Computed values

a-InGaZnO4, O atom (of a hydroxyl; neighbours Ga at 1.85 Å (which has 4 O), Ga at 2.01 Å (6 O); H at 1.006 Å; 1.01 Å from the defect) at interstitial H (charge -1; as a hydroxyl; nearest metals Ga at 2.2 Å, Ga at 2.5 Å, Ga at 2.7 Å, Zn at 2.8 Å and In at 3.0 Å); r²SCAN (remark: such values missed their lab check; a learned potential made the glass; metals trap two of the electrons, and in HSE06 such forms are almost never as stable as charge +1; includes a lasting rearrangement of the glass); quadrupole coupling C_Q of ¹⁷O 5.69 MHz; field-gradient asymmetry η 0.19
amorphous oxide with a metal composition of In:Ga:Zn = 2:3:1, O atom (bonded to 2 In and 1 Ga; to 3 In and 1 Zn without the defect; 2.13 Å from the defect) at an O vacancy (charge +2; the missing O was bonded to 2 In, 1 Ga and 1 Zn; nearest metals Ga at 1.7 Å, Zn at 2.1 Å, In at 2.4 Å, In at 2.5 Å and In at 3.5 Å); LAK on r²SCAN geometries (remark: such values missed their lab check; a learned potential made the glass; includes a lasting rearrangement of the glass); quadrupole coupling C_Q of ¹⁷O 2.63 MHz